Calculated properties

crystal, space group, system, method, remark, result
Nb2TiN3, P21/m, "bismuth atom occupying a titanium lattice site, 1 out of 4", DFT (PBEsol), -, DOS within ~0.4 eV of EF 0.345 states/eV per atom
MnCrB2, Amm2, "neutral missing chromium atom, cell size N_atoms = 24", DFT (PBEsol), -, DOS within ~0.4 eV of EF 0.815 states/eV per atom; spin polarization near EF 27.52 %; M_tot per cell 8.472 Bohr magnetons; highest spin magnetic moment among all atomic sites 1.321 Bohr magnetons
Zr2HfN3, I4/mmm, "carbon atom occupying a nitrogen lattice site (next to 4 Hf and 2 Zr), 16.7% C-doped", DFT (r2SCAN), -, DOS within ~0.4 eV of EF 0.282 states/eV per atom
In2NSb, P-4m2, -, DFT (r2SCAN), -, DOS within ~0.4 eV of EF 0.420 states/eV per atom
RuNi, R-3m, "Pt substituting for Ni, under -0.8% of biaxial strain in the (0001) plane ({111} on the underlying cubic axes), 25% Pt", DFT (LDA), -, DOS within ~0.4 eV of EF 1.325 states/eV per atom
bcc Nb, -, "substitutional vanadium, 1 out of 32", DFT (r2SCAN), -, DOS within ~0.4 eV of EF 1.392 states/eV per atom
TaPt6GeSi, P-6, -, DFT (PBE), -, DOS within ~0.4 eV of EF 0.361 states/eV per atom
Al2Mg, Cmmm, -, DFT (r2SCAN), -, DOS within ~0.4 eV of EF 0.387 states/eV per atom
Si3C2Ge, Pmm2, "B substituting for Si (site 2 of 4), 1 in 12", AM05, -, DOS within ~0.4 eV of EF 0.112 states/eV per atom
MoZr2HfB8, Pmmm, "tantalum atom occupying a zirconium lattice site (site 2 of 2), 25% Ta-doped", DFT (r2SCAN), -, DOS within ~0.4 eV of EF 0.251 states/eV per atom
Al3N2P, P3m1, "neutral phosphorus-on-aluminum antisite (next to 3 N), cell size N_atoms = 24", DFT (PBE), -, DOS within ~0.4 eV of EF 0.168 states/eV per atom
CdAl7, P2/m, "Zn substituting for Al (site 4 of 5), 7.14% Zn", optB88-vdW, -, DOS within ~0.4 eV of EF 0.397 states/eV per atom
MoTaSe4, -, ultrathin sheet, DFT (PBE), doubtful, DOS within ~0.4 eV of EF 0.515 states/eV per atom
SnGe, Imm2, "indium atom occupying a tin lattice site (site 5 of 5), 1 out of 15", DFT (r2SCAN), -, DOS within ~0.4 eV of EF 0.113 states/eV per atom
SnTaS2, P63/mmc, "iodine atom occupying a sulfur lattice site, 1 out of 16", DFT (r2SCAN), doubtful, DOS within ~0.4 eV of EF 0.241 states/eV per atom
CoFeSi4, R-3m, -, DFT (PBEsol), -, DOS within ~0.4 eV of EF 0.574 states/eV per atom